DFT results

Task: estimate the LAK on r2SCAN+rVV10 geometries result for γ-InSe (R3m) with Br on 2% of the Se sites (3.4×10²⁰ cm⁻³) (bulk layered crystal, periodic array of neutral dopants, site beside 3 In (in its layer's upper half, along z), at the undoped r2SCAN+rVV10 lattice, site symmetry 3m, no spin-orbit coupling) (remark: not checked against measurements; another form is close in energy, and other methods may prefer it).
Answer: band velocity relative to the undoped band's (corrected for the array's band folding, at the Fermi surface) 0.97, spectral weight kept by the unfolded band (at the Fermi surface) 85 %, share of the band on Br (at the Fermi surface) 3.3 % and share of the band on the replaced atom before doping (at the Fermi surface) 0.7 %

Task: estimate the DFT-r2SCAN result for B-doped GaN (P63mc, 2.78% of Ga sites substituted, 1.2×10²¹ cm⁻³) (non-SOC calculation, ordered array of neutral impurities, host at its undoped r2SCAN lattice constants) (remark: not checked against measurements).
Answer: band velocity relative to the undoped band's (corrected for the array's band folding, conduction band, at the level that one electron per dopant would reach) 0.97, spectral weight kept by the unfolded band (conduction band, at the level that one electron per dopant would reach) 95 %, share of the band on B (conduction band, at the level that one electron per dopant would reach) 0.9 % and share of the band on the replaced atom before doping (conduction band, at the level that one electron per dopant would reach) 1.0 %

Q: What does LAK on r2SCAN geometries give for In-site-doped InAs (F-43m) with 2.8×10²⁰ Sc atoms per cm³ (1.56% of that sublattice) (periodic doping, neutral charge state, lattice vectors held at pristine r2SCAN+rVV10 values, SOC off) (remark: not checked against measurements)?
A: The band velocity relative to the undoped band's (corrected for the array's band folding, conduction band, at the level that one electron per dopant would reach) is 0.93, the spectral weight kept by the unfolded band (conduction band, at the level that one electron per dopant would reach) is 94 %, the share of the band on Sc (conduction band, at the level that one electron per dopant would reach) is 2.5 % and the share of the band on the replaced atom before doping (conduction band, at the level that one electron per dopant would reach) is 0.9 %.

Q: What does TASK on r2SCAN geometries give for Hg-doped InP (F-43m, 6.25% of In sites substituted, 1.2×10²¹ cm⁻³) (periodic doping, neutral charge state, lattice vectors held at pristine r2SCAN+rVV10 values, SOC off) (remark: not checked against measurements)?
A: The band velocity relative to the undoped band's (corrected for the array's band folding, at the Fermi surface) is 1.01, the spectral weight kept by the unfolded band (at the Fermi surface) is 76 %, the share of the band on Hg (at the Fermi surface) is 8.0 % and the share of the band on the replaced atom before doping (at the Fermi surface) is 1.6 %.

Q: What does DFT-r2SCAN give for Sb-site-doped AlSb (F-43m) with 5.4×10²⁰ Te atoms per cm³ (3.12% of that sublattice) (periodic doping, neutral charge state, lattice vectors held at pristine r2SCAN+rVV10 values, SOC off) (remark: not checked against measurements)?
A: The band velocity relative to the undoped band's (corrected for the array's band folding, at the Fermi surface) is 0.98, the spectral weight kept by the unfolded band (at the Fermi surface) is 92 %, the share of the band on Te (at the Fermi surface) is 4.0 % and the share of the band on the replaced atom before doping (at the Fermi surface) is 1.7 %.

Q: What does TASK on r2SCAN geometries give for β-Ga2O3 (C2/m) with Tl on 1.67% of the Ga sites (6.3×10²⁰ cm⁻³) (periodic array of neutral dopants, site beside 6 O, at the undoped r2SCAN lattice, site symmetry m, no spin-orbit coupling) (remark: not checked against measurements; another form is close in energy, and other methods may prefer it)?
A: The band velocity relative to the undoped band's (corrected for the array's band folding, conduction band, at the level that one electron per dopant would reach) is 0.79, the spectral weight kept by the unfolded band (conduction band, at the level that one electron per dopant would reach) is 57 %, the share of the band on Tl (conduction band, at the level that one electron per dopant would reach) is 26 % and the share of the band on the replaced atom before doping (conduction band, at the level that one electron per dopant would reach) is 0.9 %.

Q: What does DFT-r2SCAN give for rutile GeO2 (P42/mnm) with Ta on 2.08% of the Ge sites (7.5×10²⁰ cm⁻³) (periodic array of neutral dopants, at the undoped r2SCAN lattice, no spin-orbit coupling) (remark: not checked against measurements; dopant states pin the Fermi level, so the carrier count is an estimate)?
A: The band velocity relative to the undoped band's (corrected for the array's band folding, conduction band, at the level that 0.5 electrons per dopant would reach) is 0.98, the spectral weight kept by the unfolded band (conduction band, at the level that 0.5 electrons per dopant would reach) is 97 %, the share of the band on Ta (conduction band, at the level that 0.5 electrons per dopant would reach) is 0.2 % and the share of the band on the replaced atom before doping (conduction band, at the level that 0.5 electrons per dopant would reach) is 1.2 %.

Task: estimate the LAK on r2SCAN geometries result for SiC (polytype 4H, P63mc) with 7.6×10²⁰ cm⁻³ of Tl impurities at 1.56% occupancy of the C sublattice (dopants: neutral and periodic, site: hexagonal, neighbors: 4 Si, lattice: undoped r2SCAN, site symmetry: 3m, SOC: off) (remark: not checked against measurements; another form is close in energy, and other methods may prefer it).
Answer: band velocity relative to the undoped band's (corrected for the array's band folding, valence band, at the level that one hole per dopant would reach) 0.92, spectral weight kept by the unfolded band (valence band, at the level that one hole per dopant would reach) 84 %, share of the band on Tl (valence band, at the level that one hole per dopant would reach) 0.4 % and share of the band on the replaced atom before doping (valence band, at the level that one hole per dopant would reach) 1.2 %